First-principles data

| compound | space group | system | theory | result |
|---|---|---|---|---|
| CsK2 | P63/mmc | - | LAK | electronic density of states near the Fermi level (within about 0.4 eV) 0.786 states/eV per atom |
| MoWN2 | P3m1 | - | PBEsol | electronic density of states near the Fermi level (within about 0.4 eV) 0.458 states/eV per atom |
| AuFeTe₂ | P-3m1 | - | LDA (VWN) | electronic density of states near the Fermi level (within about 0.4 eV) 0.881 states/eV per atom; largest local magnetic moment (spin contribution) 1.049 μ_B |
| WGe₂SiO₈ | Cmm2 | - | PBEsol | electronic density of states near the Fermi level (within about 0.4 eV) 0.237 states/eV per atom; VRH shear modulus G 130.2 GPa; E_Hill 318.7 GPa |
| PbSiGe₂ | P3m1 | - | PBEsol | electronic density of states near the Fermi level (within about 0.4 eV) 0.163 states/eV per atom |
| TaVCN | P-6 | with the lattice vectors of TaNbCN | r2SCAN | electronic density of states near the Fermi level (within about 0.4 eV) 0.402 states/eV per atom |
| Ni₂CuSn | P3m1 | (0001)-plane biaxial strain: -4.5% | LDA | electronic density of states near the Fermi level (within about 0.4 eV) 0.562 states/eV per atom |
| TaMnFe₄ | P-6m2 | - | PBE | electronic density of states near the Fermi level (within about 0.4 eV) 1.010 states/eV per atom; spin polarization near EF 2.42 %; largest local magnetic moment (spin contribution) 3.260 μ_B |
| Mg5HgO6 | Cmmm | at 5 GPa | WC | electronic density of states near the Fermi level (within about 0.4 eV) 0.023 states/eV per atom |
| MgCo₆Ge₆ | P6/mmm | - | rSCAN | electronic density of states near the Fermi level (within about 0.4 eV) 0.487 states/eV per atom |
| InB4AlSb6 | Cm | - | PBE | electronic density of states near the Fermi level (within about 0.4 eV) 0.112 states/eV per atom |
| Fe₅CoNi₂B₈ | Pm | +2% uniaxial strain parallel to [100] | rSCAN | electronic density of states near the Fermi level (within about 0.4 eV) 0.465 states/eV per atom; spin polarization near EF -19.24 %; largest local magnetic moment (spin contribution) 2.317 μ_B |